Computed values

[PBEsol] TaN (tantalum nitride) (P6̄m2), structure type WC, shear plane (112̄2), shear direction [1̄1̄23], other σij = 0 (remark: not checked against measurements): γ_eng at τ_peak = 28 %
[r2SCAN+rVV10] (Bi, H) co-doped anatase TiO₂ (1 Bi_Ti + 1 H_i in 8 f.u.), lowest-energy configuration found, zero stress, space group P1, axes of the ideal anatase cell with a ≤ b (remark: not checked against measurements; the cell is polar, so this may be a frozen ferroelectric's response; includes local shifts around the defects): ionic polarization calculated from formal charges = 7.2 μC/cm2
[r²SCAN] 0.781 at.% In-substituted Ge (Fd-3m, impurity density 3.4×10²⁰ cm⁻³), periodic dopants in the neutral charge state, undoped r2SCAN lattice vectors, spin-orbit effects omitted, bottom of the conduction band taken at L (remark: the same calculation in HSE06 missed its lab check; the band edge that is followed isn't the host's outermost in this method): computed bandgap shift of the undoped host with the same number of holes and a uniform compensating background = 0.004 eV
[RPBE] Mo at the coincidence interface of Ru(0001) with bcc Ta(110), 1 solute per 0.76 nm², 6:5 surface unit cell match, twist angle 19.5°, Ta strain 0.2% and -1.8% (remark: the same calculation in r2SCAN missed its lab check; an idealized interface, with no sites tried inside the Ta; the conductor would break within itself first): Rice-Wang embrittlement energy per solute atom, signed negative for embrittlers and positive for cohesion enhancers, solute ending up on the Ta fracture surface = 1.38 eV
[RPBE] C54-titanium disilicide, substitutional Co on the Ti site (Co_Ti) (remark: not checked against measurements): P_min, lowest principal value of the elastic dipole tensor Pij (P > 0 for expansion) = -7.6 eV, intermediate eigenvalue of the elastic dipole tensor (positive for lattice expansion) = -6.4 eV, largest eigenvalue of the defect force-dipole tensor (positive when the defect expands the lattice) = -4.3 eV
[HSE06-D3(BJ)//r2SCAN+rVV10] H-terminated Ge(110), reaction SiHCl3(g) + H* → SiHCl2* + HCl(g) (exchange with a surface group; the two bonds swap partners) at a surface Ge atom, in-plane supercell area 1.36 nm² (remark: not checked against measurements): adsorption energy prior to reaction, negative for binding = -0.39 eV, energy of reaction between isolated reactants and isolated products = 0.39 eV, reaction energy ΔE, separated reactants → adsorbed products (before desorption) = 0.14 eV, energy required to desorb the gaseous product = 0.25 eV
[B2GP-PLYP-D3(BJ)//ωB97X-D3(BJ)] gaseous VOCl, name: chlorooxovanadium (remark: not checked against measurements): adiabatic ionization potential = 8.55 eV, VEA = 1.51 eV, adiabatic electron affinity = 1.65 eV, E(neutral) − E(anion) at the anion's equilibrium geometry = 1.72 eV
[r2SCAN+rVV10//rev-vdW-DF2] surface reaction HCO* → CO* + H* on the Si-terminated IrSi(011) surface (axes b < a < c) (remark: not checked against measurements): reaction energy with each species adsorbed separately = -0.10 eV
[rev-vdW-DF2] beta-RuP4 (P-1) (remark: not checked against measurements): E_f (from solid Ru and black phosphorus) = -0.47 eV atom⁻¹
[HSE06] Si dangling bond (backed by two N and one O) with Sb in place of the Si near the interface of Si4O5N2 on Si(001), 1.9 Å into the a-Si₄O₅N₂ from interface 1 (remark: one site in one model; not checked against measurements): passivation reaction energy (negative if exothermic) exchanging atoms with rhombohedral Sb and Si (Fermi level at mid-gap of Si) = 1.74 eV
[rev-vdW-DF2//r2SCAN+rVV10] β-Si₃N₄(0001) (NH₂: 6.0 nm⁻², NH: 6.0 nm⁻²), etch step (*N)SiF3 + MeOH(g) → *NH + SiF3(OCH3)(g) (MeOH breaking the last Si-N back bond; once the site has reacted with 2 HF; the site also has a dative bond), A_cell = 1.50 nm² (remark: not checked against measurements; the reference surface relaxed to a lower form): pre-reaction adsorption energy (negative = favorable) = -0.54 eV, E(separated products) − E(separated reactants) = -0.24 eV, energy of the adsorbed products relative to the separated reactants = -0.95 eV, E_des of the gaseous product = 0.72 eV
[LAK on r2SCAN geometries] indium zinc oxide (amorphous, 1 In per 2 Zn), In atom (bonded to 6 O; 3.99 Å from the defect) at an O vacancy (charge 0; the missing O was bonded to 3 In and 1 Zn; nearest metals In at 1.2 Å, Zn at 2.1 Å, In at 2.3 Å, In at 3.1 Å and In at 3.2 Å) (remark: such values missed their lab check, which had only other elements; a learned potential made the glass; the structure isn't a minimum in HSE06): nuclear quadrupole interaction constant C_Q(¹¹⁵In) = -188 MHz
[transition-state theory on r2SCAN+rVV10] a single Cu adatom at an A step (with a square microfacet), with Ag in every second site of its edge, of Cu(111) (remark: this method missed its lab check on barriers; the added element's arrangement is assumed): hop frequency per pathway along the bottom of the step at 25 °C = 2.9e+07 s⁻¹, hop frequency per pathway along the bottom of the step at 100 °C = 2.9e+08 s⁻¹, hop frequency per pathway along the bottom of the step at 250 °C = 4.2e+09 s⁻¹, hop frequency per pathway along the bottom of the step at 400 °C = 1.8e+10 s⁻¹
[HSE06//r2SCAN+rVV10] initially clean m-ZrO₂(1̄11) with an adsorbed HBr density of 5.3 × 10¹⁴ cm⁻², 1.33 nm² slab cell (remark: a rebuilt layer, which a real surface needn't reach): shift of the vacuum level from the unmodified surface, relative to the potential deep in the slab = 1.25 eV
[r²SCAN] amorphous InGaZnO4 of low density (4.75 g/cm³), O atom (bonded to 1 In and 2 Ga; 3.79 Å from the defect) at an O vacancy holding two H (charge 0; as two H on metals; the missing O was bonded to 1 In and 3 Zn; nearest metals Zn at 1.9 Å, In at 2.0 Å, Zn at 2.1 Å, Zn at 2.9 Å and Zn at 3.1 Å) (remark: not checked against measurements; a learned potential made the glass; with the core hole its sign may differ): O 1s binding energy shift without final-state effects, relative to the O average in the defect-free film = 0.05 eV, O 1s binding energy shift in the initial-state approximation, relative to the same atom without the defect = -0.11 eV
[r2SCAN-D4//ωB97X-D3(BJ)] gaseous WCp, name: (cyclopentadienyl)tungsten (remark: a ground state's spin is unsure; a structure keeps a stray imaginary mode): electronic energy of the sextet state with respect to the quartet state = 0.08 eV
[RPBE//rev-vdW-DF2] the reaction H2* → 2 H* on Si-terminated NiSi2(111): forward activation barrier from the adsorbed reactant = 0.91 eV, ETS relative to the gas-phase reactant = 0.92 eV
[r2SCAN-D4//ωB97X-D3(BJ)] the gas-phase addition RuO4 + H2 → RuO2(OH)2 (remark: not checked against measurements): ΔHr(T = 298 K) = -157.4 kJ/mol
[PBE0-D3(BJ)//ωB97X-D3(BJ)] gas-phase ion-pair formation e⁻ + V(NMe2) → V⁺ + NMe2⁻ + e⁻ (remark: not checked against measurements): 0 K thermochemical threshold energy = 9.27 eV
[LDA] Ce-alloyed polar Pca2₁ Hf₀.₅Zr₀.₅O₂ with Ce on 3.12% of cation sites, fully relaxed, one Zr₁₆Hf₁₅CeO₆₄ SQS, uniform switching through the tetragonal P4_2/nmc structure (remark: not checked against measurements): polarization switching barrier = 48.8 meV per formula unit, ΔE(reversed − initial), same dopant site occupancy = 0.1 meV per formula unit, Ps along c (ΔP/2) = 55.2 μC/cm2
[ωB97M(2)//PBE0-D3(BJ)] the gas-phase reaction Cu(iPr-fmd)2 → Cu(iPr-fmd) + iPr-fmd, iPr-fmd: N,N'-diisopropylformamidinato (remark: not checked against measurements): BDE at 298 K = 249.5 kJ/mol
[rev-vdW-DF2] elementary step H₂* → 2H* on Ir(111) in the presence of 1.9 CH₂CHCH₂* per nm², slab cell with a surface area of 1.03 nm² (remark: this method missed its lab check on clean surfaces' barriers; the saddle is mainly another motion than the bond's breaking; the clean surface's value is doubtful): change in transition-state energy from the clean surface, with both energies relative to the gas = 0.05 eV
[scalar-relativistic r2SCAN] isolated neutral Li–Be diatomic system, lowest electronic state found, interaction energy divided by the bare nuclear Coulomb repulsion (remark: not checked against measurements): screening function at an interatomic distance of 0.05 Å = 0.772, screening function at an interatomic distance of 0.07 Å = 0.702, screening function at an interatomic distance of 0.1 Å = 0.619, screening function at an interatomic distance of 0.125 Å = 0.563, screening function at an interatomic distance of 0.15 Å = 0.517, screening function at an interatomic distance of 0.2 Å = 0.441
[one-shot HSE06 on r2SCAN+rVV10 orbitals and geometries] a free-standing (001) film of 4 cation layers cut from polar orthorhombic (Pca21) HfO2, polar axis c, with 1 × (F⁻ added on the positive face and O replaced by F on the negative face) per 26 Å² cell (remark: not checked against measurements): surface energy σ (mean of both faces, relative to the crystal and free HF and H2O at 0 K) = 1.06 J m-2, excess energy over the bulk monoclinic (P21/c) polymorph and free HF and H₂O molecules at 0 K = 506.1 meV per cation, E_rel of the parent crystal (reference: bulk monoclinic P21/c) = 71.9 meV per cation